| Crystal | System | Theory | Remark | Result |
|---|---|---|---|---|
| amorphous SiO2 with an OH coverage of 4.1 nm⁻² | etch step (*O)2Si(OH)2 + H2O(g) + H2O(g) → (*O)Si(OH)3 + *OH + H2O(g) (H2O breaking the Si-O back bond, with a second H2O as the proton's relay), Si site, starting Si-O bonds (Å): 1.60, 1.63, 1.64, 1.64, cell 1.45 nm² | r²SCAN+rVV10 | not checked against measurements; one patch of a glass that a learned potential made; one site of one small amorphous model; the surface is metastable, as it has a lower form | E_coads of both molecules before reaction (negative if bound) -1.32 eV |
| Si(111) terminated with one H per outermost Si atom | etch step (*Si)SiH2(OH) + HF(g) + H2O(g) → *SiH + H2O(g) + SiH2F(OH)(g) (HF breaking the last Si-Si back bond, with H2O as the proton's relay), 1.15 nm² surface cell | rev-vdW-DF2//r²SCAN+rVV10 | not checked against measurements | E_coads of both molecules before reaction (negative if bound) -0.90 eV; reaction energy from the separated reactants to the separated products -1.18 eV; reaction energy before product desorption, relative to the separated reactants -1.55 eV; energy to desorb both gaseous products 0.37 eV |